Q: What does vdW-DF-cx give for a Nb substitutional on Ti in L12 TiIr₃ in #221 (1 in 8) (remark: doubtful: it includes the strain energy of another functional's geometry)?
A: The substitutional energy is 0.29 eV.